Br at the Cl position in Cl2H4MnO2 (C2/m, no. 12) (1 out of 8) was studied in revTPSS (remark: not the ground state), where its total spin moment ms of the cell equals 20 μB and its largest atomic spin magnetic moment equals 4.465 μB.

Within LDA, Te at the I position in rock-salt IRb (1 out of 16) is found to have a total spin moment ms of the cell of 1 μB and a largest atomic spin magnetic moment of 0.912 μB.